At the TASK level, Cd2P3SbSi2 (space group C2) shows a direction-averaged hole mass m_h (harmonic mean) of 0.241 m_e.
According to LDA, Hf2ZrSnSe8 (space group P3m1) (remark: doubtful: the gap is so narrow that the bands may be inverted) has a direction-averaged hole mass m_h (harmonic mean) of 0.254 m_e.
According to GGA-PBEsol, RbGaSbH (space group P3m1) has a direction-averaged hole mass m_h (harmonic mean) of 0.105 m_e, a Voigt–Reuss–Hill shear modulus of 17.30 GPa, a Young's modulus E in the Hill approximation of 42.79 GPa, a c11 of 72.01 GPa and a c12 of 20.76 GPa.
According to PBEsol+D3, BaLi4N2 (space group I4_1/amd) has a direction-averaged hole mass m_h (harmonic mean) of 1.923 m_e.